1. Mg₂CdO₃ [#164]: r2SCAN+rVV10 energy separation to the next conduction band at the CBM 4.14 eV, minimum splitting between the top two valence bands near the VBM 0.00 eV, m_h* along the lightest direction 1.21 m₀, largest principal effective mass of holes 2.73 m₀, splitting between the spin-up and spin-down valence band maxima 0.00 eV, splitting between the top two valence bands at the VBM 0.00 eV
2. beta-trisilicon tetranitride: DFT (r2SCAN) energy separation to the next conduction band at the CBM 0.25 eV, minimum splitting between the top two valence bands near the VBM 0.52 eV, m_h* along the lightest direction 0.91 m₀, largest principal effective mass of holes 1.85 m₀, splitting between the spin-up and spin-down valence band maxima 0.00 eV, splitting between the top two valence bands at the VBM 1.17 eV
3. YAlTe₃ [#40]: r2SCAN+rVV10 energy separation to the next conduction band at the CBM 0.19 eV, minimum splitting between the top two valence bands near the VBM 0.26 eV, m_h* along the lightest direction 0.20 m₀, largest principal effective mass of holes 2.68 m₀, splitting between the spin-up and spin-down valence band maxima 0.00 eV, splitting between the top two valence bands at the VBM 0.35 eV
4. Li₂HgSnSe₄ [#121]: r2SCAN+rVV10 energy separation to the next conduction band at the CBM 2.07 eV, minimum splitting between the top two valence bands near the VBM 0.00 eV, m_h* along the lightest direction 0.78 m₀, largest principal effective mass of holes 0.97 m₀, splitting between the spin-up and spin-down valence band maxima 0.00 eV, splitting between the top two valence bands at the VBM 0.00 eV
5. Lu2Se3 [Fddd]: DFT (r2SCAN) energy separation to the next conduction band at the CBM 0.00 eV, minimum splitting between the top two valence bands near the VBM 0.00 eV, m_h* along the lightest direction 0.69 m₀, largest principal effective mass of holes 0.79 m₀, splitting between the spin-up and spin-down valence band maxima 0.00 eV, splitting between the top two valence bands at the VBM 0.01 eV
6. ScIn3O6 [R3]: r2SCAN+rVV10 energy separation to the next conduction band at the CBM 2.88 eV, minimum splitting between the top two valence bands near the VBM 0.00 eV, m_h* along the lightest direction 2.79 m₀, largest principal effective mass of holes 4.26 m₀, splitting between the spin-up and spin-down valence band maxima 0.00 eV, splitting between the top two valence bands at the VBM 0.24 eV
7. BaWN₃ [#14]: DFT (r2SCAN) energy separation to the next conduction band at the CBM 0.44 eV, minimum splitting between the top two valence bands near the VBM 0.00 eV, m_h* along the lightest direction 0.63 m₀, largest principal effective mass of holes 4.62 m₀, splitting between the spin-up and spin-down valence band maxima 0.00 eV, splitting between the top two valence bands at the VBM 0.14 eV
8. beta-beryllium dihydroxide: DFT (r2SCAN) energy separation to the next conduction band at the CBM 3.12 eV, minimum splitting between the top two valence bands near the VBM 0.00 eV, m_h* along the lightest direction 3.04 m₀, largest principal effective mass of holes 5.58 m₀, splitting between the spin-up and spin-down valence band maxima 0.00 eV, splitting between the top two valence bands at the VBM 0.05 eV
9. holmium tin oxide pyrochlore: DFT (r2SCAN) energy separation to the next conduction band at the CBM 1.85 eV, minimum splitting between the top two valence bands near the VBM 0.00 eV, m_h* along the lightest direction 1.83 m₀, largest principal effective mass of holes 1.83 m₀, splitting between the spin-up and spin-down valence band maxima 0.00 eV, splitting between the top two valence bands at the VBM 0.00 eV
10. Cu₂InAlSe₄ [#82]: r2SCAN+rVV10 energy separation to the next conduction band at the CBM 1.48 eV, minimum splitting between the top two valence bands near the VBM 0.00 eV, m_h* along the lightest direction 0.91 m₀, largest principal effective mass of holes 1.04 m₀, splitting between the spin-up and spin-down valence band maxima 0.00 eV, splitting between the top two valence bands at the VBM 0.02 eV
11. Mg5(AsO4)3F [P63/m]: DFT (r2SCAN) energy separation to the next conduction band at the CBM 2.10 eV, minimum splitting between the top two valence bands near the VBM 0.00 eV, m_h* along the lightest direction 3.80 m₀, largest principal effective mass of holes 15.31 m₀, splitting between the spin-up and spin-down valence band maxima 0.00 eV, splitting between the top two valence bands at the VBM 0.00 eV
12. TcP₃ [#62]: DFT (r2SCAN) energy separation to the next conduction band at the CBM 0.28 eV, minimum splitting between the top two valence bands near the VBM 0.00 eV, m_h* along the lightest direction 0.81 m₀, largest principal effective mass of holes 1.38 m₀, splitting between the spin-up and spin-down valence band maxima 0.00 eV, splitting between the top two valence bands at the VBM 0.03 eV
13. Ag₂SnSe₂S [#36]: r2SCAN+rVV10 energy separation to the next conduction band at the CBM 1.22 eV, minimum splitting between the top two valence bands near the VBM 0.02 eV, m_h* along the lightest direction 1.20 m₀, largest principal effective mass of holes 2.33 m₀, splitting between the spin-up and spin-down valence band maxima 0.00 eV, splitting between the top two valence bands at the VBM 0.23 eV
14. ReP3 [Pnma]: DFT (r2SCAN) energy separation to the next conduction band at the CBM 0.16 eV, minimum splitting between the top two valence bands near the VBM 0.00 eV, m_h* along the lightest direction 0.39 m₀, largest principal effective mass of holes 0.84 m₀, splitting between the spin-up and spin-down valence band maxima 0.00 eV, splitting between the top two valence bands at the VBM 0.06 eV
15. Li₂SnTeO₆ [#34]: DFT (r2SCAN) energy separation to the next conduction band at the CBM 1.76 eV, minimum splitting between the top two valence bands near the VBM 0.10 eV, m_h* along the lightest direction 1.33 m₀, largest principal effective mass of holes 8.97 m₀, splitting between the spin-up and spin-down valence band maxima 0.00 eV, splitting between the top two valence bands at the VBM 0.23 eV
16. SiPN₃ [#4]: DFT (r2SCAN) energy separation to the next conduction band at the CBM 0.00 eV, minimum splitting between the top two valence bands near the VBM 0.10 eV, m_h* along the lightest direction 1.00 m₀, largest principal effective mass of holes 5.13 m₀, splitting between the spin-up and spin-down valence band maxima 0.00 eV, splitting between the top two valence bands at the VBM 0.48 eV
17. distorted perovskite calcium hafnium sulfide: DFT (r2SCAN) energy separation to the next conduction band at the CBM 0.08 eV, minimum splitting between the top two valence bands near the VBM 0.05 eV, m_h* along the lightest direction 0.26 m₀, largest principal effective mass of holes 1.24 m₀, splitting between the spin-up and spin-down valence band maxima 0.00 eV, splitting between the top two valence bands at the VBM 0.12 eV
18. elpasolite Cs₂NaBiBr₆: r2SCAN+rVV10 energy separation to the next conduction band at the CBM 1.19 eV, minimum splitting between the top two valence bands near the VBM 0.21 eV, m_h* along the lightest direction 2.35 m₀, largest principal effective mass of holes 2.35 m₀, splitting between the spin-up and spin-down valence band maxima 0.00 eV, splitting between the top two valence bands at the VBM 0.55 eV
19. LuInO₃ [#185]: DFT (r2SCAN) energy separation to the next conduction band at the CBM 1.25 eV, minimum splitting between the top two valence bands near the VBM 0.00 eV, m_h* along the lightest direction 1.55 m₀, largest principal effective mass of holes 4.54 m₀, splitting between the spin-up and spin-down valence band maxima 0.00 eV, splitting between the top two valence bands at the VBM 0.07 eV
20. Ba₂In₂Se₅ [#61]: r2SCAN+rVV10 energy separation to the next conduction band at the CBM 0.41 eV, minimum splitting between the top two valence bands near the VBM 0.00 eV, m_h* along the lightest direction 0.50 m₀, largest principal effective mass of holes 2.32 m₀, splitting between the spin-up and spin-down valence band maxima 0.00 eV, splitting between the top two valence bands at the VBM 0.19 eV
21. scandium carbodiimide (Sc₂(CN₂)₃) [#167]: DFT (r2SCAN) energy separation to the next conduction band at the CBM 0.19 eV, minimum splitting between the top two valence bands near the VBM 0.00 eV, m_h* along the lightest direction 1.26 m₀, largest principal effective mass of holes 4.82 m₀, splitting between the spin-up and spin-down valence band maxima 0.00 eV, splitting between the top two valence bands at the VBM 0.07 eV
22. Bi2Ge2Se5 [P-3m1]: r2SCAN+rVV10 energy separation to the next conduction band at the CBM 0.73 eV, minimum splitting between the top two valence bands near the VBM 0.37 eV, m_h* along the lightest direction 0.30 m₀, largest principal effective mass of holes 0.33 m₀, splitting between the spin-up and spin-down valence band maxima 0.00 eV, splitting between the top two valence bands at the VBM 0.63 eV
23. MgAl₂GeN₄ [#31]: DFT (r2SCAN) energy separation to the next conduction band at the CBM 2.12 eV, minimum splitting between the top two valence bands near the VBM 0.05 eV, m_h* along the lightest direction 0.49 m₀, largest principal effective mass of holes 4.17 m₀, splitting between the spin-up and spin-down valence band maxima 0.00 eV, splitting between the top two valence bands at the VBM 0.14 eV
24. AuAsS [#29]: r2SCAN+rVV10 energy separation to the next conduction band at the CBM 0.39 eV, minimum splitting between the top two valence bands near the VBM 0.46 eV, m_h* along the lightest direction 0.34 m₀, largest principal effective mass of holes 1.63 m₀, splitting between the spin-up and spin-down valence band maxima 0.00 eV, splitting between the top two valence bands at the VBM 0.85 eV
25. cassiterite (stannic oxide): r2SCAN+rVV10 (remark: or more) energy separation to the next conduction band at the CBM 5.00 eV
26. CaBi4O9 [P2/c]: DFT (r2SCAN) energy separation to the next conduction band at the CBM 0.32 eV, minimum splitting between the top two valence bands near the VBM 0.00 eV, m_h* along the lightest direction 1.78 m₀, largest principal effective mass of holes 6.93 m₀, splitting between the spin-up and spin-down valence band maxima 0.00 eV, splitting between the top two valence bands at the VBM 0.03 eV
27. YMoB₄ [#55]: r2SCAN+rVV10 energy separation to the next conduction band at the CBM 0.35 eV, minimum splitting between the top two valence bands near the VBM 0.00 eV, m_h* along the lightest direction 0.22 m₀, largest principal effective mass of holes 2.31 m₀, splitting between the spin-up and spin-down valence band maxima 0.00 eV, splitting between the top two valence bands at the VBM 0.34 eV
28. ordered Ga₀.₅Al₀.₅Sb [#160]: DFT (r2SCAN) energy separation to the next conduction band at the CBM 1.12 eV, minimum splitting between the top two valence bands near the VBM 0.00 eV, m_h* along the lightest direction 0.32 m₀, largest principal effective mass of holes 0.34 m₀, splitting between the spin-up and spin-down valence band maxima 0.00 eV, splitting between the top two valence bands at the VBM 0.00 eV
29. Sc₃Ga₅O₁₂ [#230]: DFT (r2SCAN) energy separation to the next conduction band at the CBM 0.23 eV, minimum splitting between the top two valence bands near the VBM 0.00 eV, m_h* along the lightest direction 4.74 m₀, largest principal effective mass of holes 4.74 m₀, splitting between the spin-up and spin-down valence band maxima 0.00 eV, splitting between the top two valence bands at the VBM 0.00 eV
30. bixbyite In2O3 [Ia-3]: DFT (r2SCAN) energy separation to the next conduction band at the CBM 4.43 eV, minimum splitting between the top two valence bands near the VBM 0.00 eV, m_h* along the lightest direction 5.52 m₀, largest principal effective mass of holes 5.52 m₀, splitting between the spin-up and spin-down valence band maxima 0.00 eV, splitting between the top two valence bands at the VBM 0.01 eV
31. apatite pentacalcium fluoride triphosphate: DFT (r2SCAN) energy separation to the next conduction band at the CBM 0.65 eV, minimum splitting between the top two valence bands near the VBM 0.00 eV, m_h* along the lightest direction 6.94 m₀, largest principal effective mass of holes 15.54 m₀, splitting between the spin-up and spin-down valence band maxima 0.00 eV, splitting between the top two valence bands at the VBM 0.08 eV
32. RbAlP [#12]: DFT (r2SCAN) energy separation to the next conduction band at the CBM 1.15 eV, minimum splitting between the top two valence bands near the VBM 1.12 eV, m_h* along the lightest direction 0.25 m₀, largest principal effective mass of holes 2.04 m₀, splitting between the spin-up and spin-down valence band maxima 0.00 eV, splitting between the top two valence bands at the VBM 1.33 eV